Task: estimate the PBEsol result for monoclinic (P21/c) ZrO2 with Ca on 3.12% of the cation sites and compensating vacancies on 1.56% of the O sites (clamped to the polar phase's (001) plane at +2% biaxial strain, in its own lowest orientation, one quasi-random Zr31CaO63 cell) (remark: not checked against measurements).
Answer: shortest edge length of the pseudo-cubic unit cell 5.156 Å, intermediate axis length of the pseudocubic unit cell 5.158 Å and length of the longest pseudocubic cell edge 5.364 Å

Q: What does ωB97M-V//ωB97X-D3(BJ) give for gaseous SO2Br⁺ (rearranged, cation of: bromodioxosulfur)?
A: The ground state multiplicity M is 1.

Q: What does DD-PBE0 give for oxygen interstitial (O_i) in amorphous Ga-Zn oxide with Ga:Zn = 1:2 (at a site where it rests at charge 0 as a peroxide ion, with O bonded to Zn at 1.97 Å, Ga at 2.21 Å, Zn at 2.24 Å, and O bonded to Zn at 1.93 Å, Zn at 2.00 Å, Fermi level at the conduction band minimum, against ½O2) (remark: a learned potential made the glass; not checked against measurements, and a related check on crystals missed; a single hole may be bound too weakly; one site in one model)?
A: The defect formation energy, q = -1 is -0.26 eV.

Task: estimate the rev-vdW-DF2 result for the conversion of adsorbed CH3N(CH3)CH2CHN(CH3)CH3 and adsorbed oxygen into adsorbed CH3N(CH3)CHCHN(CH3)CH3 and adsorbed OH on Co(0001) (remark: this method missed its lab check).
Answer: reaction barrier referenced to the separately adsorbed reactants 1.12 eV

Q: What does HSE06 on r²SCAN geometries give for glide on (111) with slip vector 1/6[11-2] in germanium (Fd-3m) (slip between the closely spaced atomic planes (glide set)) (remark: not checked against measurements; the cell has little or no gap)?
A: The unstable stacking fault energy γ_usf with relaxation only normal to the slip plane is 1721 mJ/m² and the γ-surface energy at the full slip vector, atoms relaxed only perpendicular to the slip plane is 61.2 mJ/m².

Task: estimate the optB88-vdW//rev-vdW-DF2 result for the elementary step Al(C2H5)2I* + * → Al(C2H5)2* + I* on θ-CuAl2(001) with Al termination (remark: this method puts whole depositions too far uphill).
Answer: reaction energy E_rxn, non-interacting separate adsorbates 0.30 eV

Q: What does r²SCAN+rVV10 give for a neutral Zn atom on In's site in clean InP(110) (1.47 nm² cell)?
A: The bond-averaged d(Zn–host) for Zn in the surface atomic layer is 2.33 Å, the avg. Zn-host bond length (Zn in atomic layer 2) is 2.38 Å, the mean distance from Zn in the third atomic layer to its bonded host neighbours is 2.40 Å, the mean length of the Zn atom's bonds to the host (in the fourth atomic layer) is 2.40 Å and the mean Zn-host bond distance (Zn in the 6th atomic layer) is 2.40 Å.

Task: estimate the PBEsol result for an antimony substitutional in platinum (remark: this method missed its lab check).
Answer: principal value of the isotropic elastic dipole tensor, P (positive = expansive) 8.2 eV

Task: estimate the r²SCAN+rVV10 result for a gain peak (mostly the antisymmetric stretch of H bonded to two Si) in the infrared difference spectrum (after less before, reacting groups only, field normal to the surface, 20 cm-1 line width) of the step H* + H* → H2(g) (with both atoms from the first of two neighbouring top atoms that aren't dimerised (SiH-H and SiH-H); each site atom also has an outer H) on (2×1) phase of H-covered Si(001) (cell area 2.4 nm²) (remark: the product may have lower forms).
Answer: harmonic normal-mode frequency 1585 cm-1

Task: estimate the PBEsol on HSE06 geometries result for substitutional fluorine on the oxygen site paired with a vacancy on the aluminum sublattice in alpha-alumina (charge -1, spin 1/2, about C1 symmetry, nucleus: O with 3 Al at 1.87 to 1.94 Å, with the most spin).
Answer: isotropic ¹⁷O HFCC -26.9 MHz, anisotropic part b of the ¹⁷O hyperfine interaction (A∥ = a_iso + 2b) -86.1 MHz, ¹⁷O CQ -8.02 MHz and net unpaired spin inside the atomic Voronoi polyhedron 0.560 electrons

Q: What does RPBE at r²SCAN's lattice give for hydrogen at an interstitial site in rutile germanium dioxide (charge +1, Cs symmetry, local vibrational mode: the 2nd highest of 4, a bend or wag of H across its bond to O)?
A: The mode frequency (harmonic) is 1257 cm-1.

Task: estimate the TASK result for zirconium disilicide (Cmcm) (remark: not checked against measurements).
Answer: Sharvin conductance per unit area through the (001) plane 0.364 ×10¹⁵ S/m², Sharvin conductance per unit area through the (100) plane 0.315 ×10¹⁵ S/m², Sharvin conductance per unit area through the (010) plane 0.200 ×10¹⁵ S/m², Sharvin conductance per unit area through the (110) plane 0.311 ×10¹⁵ S/m², Sharvin conductance per unit area through the (101) plane 0.334 ×10¹⁵ S/m² and Sharvin conductance per unit area through the (011) plane 0.359 ×10¹⁵ S/m²

Q: What does HSE06 give for substitutional yttrium on the gallium site in gallium nitride (neutral charge state) (remark: from a small supercell, whose images affect the defect strongly)?
A: The radial distance R of the 3 nearest N atoms from Y is 2.16 Å, the radial force constant kr between Y and each of its 3 nearest N neighbours is 11.5 eV/Å², the Y–N distance (4th nearest N atom) is 2.19 Å and the Y–N stretching force constant for the 4th nearest N atom is 9.6 eV/Å².

Task: estimate the r²SCAN+rVV10 result for an adjacent top–bottom S vacancy pair in free-standing monolayer 1T-ZrS2 (remark: a shallow level, mostly set by the cell's size; depends on the cell's size; the same atoms are lower as another defect; such values missed their lab check).
Answer: ε(+/0) − Ev 1.34 eV, Ec − ε(+/0) 0.19 eV and charge-state transition energy E(+1/0) on the absolute vacuum scale -5.46 eV

Q: What does HISS give for a C vacancy (V_C) near the interface of SiO2 with the polar basal faces of 4H-SiC (within the 4H-SiC layer, 1.3 Å from its Si-polar (0001) face adjoining SiO2 at interface 1, site bonded to 4 Si) (remark: one site in one model; includes a wider rearrangement of the stack; the same calculation in HSE06 missed its lab check)?
A: The spacing of the (q/q−1) and (q+1/q) charge transition levels, U_eff = ε(q/q−1) − ε(q+1/q), at q = -1 is -0.34 eV.

Task: estimate the r²SCAN+rVV10 result for a shorted capacitor of polar (Pca21) HfO2 (001) between Si-ended NiSi2(001) electrodes (8 cation planes thick, fluorite-type NiSi2 strained to fit the film, abrupt single-domain model, polarization counted from cubic fluorite) (remark: this method missed its lab check; the electrode is strained by up to 6.7%; an electrode reconstructed; includes any change in the interface's bonding).
Answer: Φn(P away from electrode) − Φn(P toward electrode) 0.30 eV, ΔφBn on switching P from pointing toward the electrode to pointing away from it, scaled to the thick-film limit 0.31 eV and effective screening length λ 0.025 Å

Q: What does transition-state theory on HSE06-D3(BJ)//r²SCAN+rVV10 give for the reaction O-H* + Hf(NMe2)4 → O-Hf(NMe2)3* + HNMe2 (Hf(NMe2)4 = tetrakis(dimethylamido)hafnium) at a full inhibitor layer of trimethoxy(propyl)silane (bound by Si(nPr)(OMe)3 + H* → SiC5H13O2* + CH4O; 2.5 per nm²) on a-HfO2 (6.7 OH/nm²) (lateral cell area 1.19 nm², under 10 Pa of gas) (remark: not checked against measurements; an unconfirmed saddle; one patch of a glass that a learned potential made; with estimated vibrations)?
A: The log10 of the net rate per site in s⁻¹ at 150 °C, ignoring competing reactions is -30.5, the log10 of the net rate per site in s⁻¹ at 250 °C, ignoring competing reactions is -25.7 and the log10 of the net rate per site in s⁻¹ at 350 °C, ignoring competing reactions is -22.4.

Task: estimate the ωB97X-D3(BJ) result for gaseous Mo(CO)3(CNMe)⁺ (doublet, cation of: tricarbonyl(methyl isocyanide)molybdenum).
Answer: highest CO ligand spin population (Hirshfeld) 0.08 and Hirshfeld spin population on the methyl isocyanide ligand 0.05

Q: What does CCSD(T)//ωB97X-D3(BJ) give for the gas-phase ion-pair formation e⁻ + SiMe(NH2)2 → SiMe(NH2)⁺ + NH2⁻ + e⁻ (remark: not checked against measurements)?
A: The minimum energy thermochemically required for the reaction at 0 K is 10.01 eV.

Task: estimate the transition-state theory on optB88-vdW//r²SCAN+rVV10 result for the reaction MoCl5 → MoCl4* + Cl* on clean tungsten (110) surface (lateral cell area 1.13 nm², under 10 Pa of gas) (remark: r2SCAN+rVV10 missed its lab check on sticking probabilities; a lower, reacted state exists).
Answer: Arrhenius activation energy of the surface reaction starting from the adsorbed state at 250 °C 0.05 eV, base-10 logarithm of the unimolecular rate constant from the adsorbed state in s⁻¹ at 250 °C 12.0, log10(k_rev/s⁻¹) at 250 °C 11.0 and log₁₀ of the forward reaction rate per surface site (s⁻¹) at 250 °C, back reaction ignored 4.1

Q: What does DD-RSH-CAM give for interstitial P in α-Ga2O3 (R-3c)?
A: The d_min(P–O), q = +5 is 1.69 Å, the d_min(P–O), q = +3 is 1.57 Å, the d_min(P–O), q = +1 is 1.75 Å and the d_min(P–O), q = -1 is 1.56 Å.

Q: What does r2SCAN give for WSi2 (I4/mmm) (C11b structure, in compression along [001], other stresses relaxed)?
A: The stored elastic energy at 12% strain in compression is 478.5 meV/atom, the stored elastic energy at 14% strain in compression is 685.1 meV/atom and the stored elastic energy at 16% strain in compression is 933.4 meV/atom.

Q: What does PBEsol give for oxygen interstitial in an amorphous Al2O3 capacitor stack with TiN(001) electrodes and 5.2 additional O atoms per nm² (electrode side of interface 1, 3.2 Å from the interface, 8.6×10¹³ /cm²) (remark: one site in one model; not checked against measurements)?
A: The ΔEf at the gate-electrode Fermi level, O2 molecules as reference is 1.55 eV.

Task: estimate the ωB97M-V//ωB97X-D3(BJ) result for the gas-phase dissociation SiCl(OMe)2⁻ → SiCl(OMe) + OCH3⁻ (remark: not checked against measurements).
Answer: dissociation energy at 0 K 3.36 eV

Task: estimate the RPBE on rescaled rev-vdW-DF2 geometries result for substitutional Ti at a top-layer Al site of the Al-terminated RuAl(100) surface (remark: the same calculation in rev-vdW-DF2 missed its lab check on pure metals).
Answer: substitutional energy of Ti at the Al site (μ_Ti and μ_Al from the pure solids) -0.23 eV and impurity segregation energy, E(this site) − E(same site type 5.8 Å deep) 0.36 eV

Q: What does r²SCAN+rVV10 give for the reaction La-O + H2O → La-OH + H-O of one molecule with one La-O bond in LaAlO3 with an amorphous structure (at one 2.22 Å bond picked for a low transition state and for a low product, with the attacked La bonded to 6 O, and the leaving O to 3 La at angles of 118° and 127° to the bond, in the product) (remark: a learned potential made the glass; other bonds change too; the molecule falls apart with no barrier; the attacked bond doesn't fully break)?
A: The q_Bader(attacked La) is 2.22 e, the atoms-in-molecules (AIM) net charge of the leaving oxygen is -1.37 e, the QTAIM charge of the molecule's O atom is -1.36 e and the Bader effective charge of the H atom that undergoes transfer is 0.62 e.

Task: estimate the PBE0-D3(BJ)//ωB97X-D3(BJ) result for gaseous Ni(NMe2) (name: (dimethylamido)nickel) (remark: not checked against measurements).
Answer: vertical electron affinity (VEA) 0.77 eV

Task: estimate the ωB97X-D3(BJ) result for the TS for the gas-phase reaction of HfCl4 with Si(NH2)(OSiH3)3 to give Hf(NH2)Cl3 and SiCl(OSiH3)3 (singlet path; second reactant: a molecular model of an amino group on oxide; surface modeled: silicon oxynitride) (remark: another of the model's groups binds in the highest saddle, which may lie too low).
Answer: length of the Hf-Cl bond being cleaved 2.69 Å, Hf-Cl Mayer bond order (breaking bond) 0.45, length of the Si-N bond being cleaved 1.89 Å, Si-N Mayer bond order (breaking bond) 0.93, Hf···N separation in the nascent bond 2.25 Å and Mayer bond order (MBO) of the Hf–N bond being formed 0.57

Q: What does r²SCAN+rVV10 on rescaled rev-vdW-DF2 geometries give for F in place of one Rh atom 1.8 Å below the Rh(100) surface (remark: the same calculation in rev-vdW-DF2 missed its lab check on pure metals; metastable, as the impurity lies over 1 eV lower away from the site)?
A: The reaction energy for substituting F for Rh, consuming HF(g) and yielding ½ H2(g) and Rh(s) is 3.63 eV and the impurity segregation energy, E(this site) − E(same site type 3.7 Å deep) is 0.06 eV.

Q: What does LDA give for wurtzite AlN with Be on 12.5% of the cation sites and Ti on 12.5% of the cation sites (stress-free, one quasi-random Al36Be6Ti6N48 cell, single domain) (remark: not checked against measurements)?
A: The elastic stiffness coefficient c11 (Voigt notation) is 361 GPa, the elastic stiffness coefficient c12 (Voigt notation) is 150 GPa, the elastic stiffness coefficient c13 (Voigt notation) is 131 GPa, the elastic stiffness coefficient c33 (Voigt notation) is 268 GPa and the elastic stiffness coefficient c44 (Voigt notation) is 109 GPa.

Q: What does HSE06 ΔSCF on r²SCAN+rVV10 geometries give for a C atom (in C6H20HfN3O3Sn; bonded to 3 H and N; C-N 1.47 Å; one of 2 alike) of the adsorbed product of the step Sn-O-H* + Hf(NMe2)4 → Sn-O-Hf(NMe2)3* + HNMe2 (earlier: SnCl4 binds at O-H and loses Cl as HCl, then H2O replaces the grafted group's Cl with OH, releasing HCl (three times)) on α-cristobalite SiO2(101) with 4.9 Q³ silanols/nm² (adsorbate coverage of 0.61 per nm²) (remark: not checked against measurements; the product may have lower forms)?
A: The C 1s core-level shift with respect to C bound to 3 H and N in gas-phase Hf(NMe2)4 is 0.66 eV.

Task: estimate the optB88-vdW//rev-vdW-DF2 result for the reaction Ru(C2H4)Cp(CO)2* → RuCp(CO)2* + C2H4* on Ru(0001) (remark: this method puts whole depositions too far uphill).
Answer: reaction energy E_rxn, non-interacting separate adsorbates 0.04 eV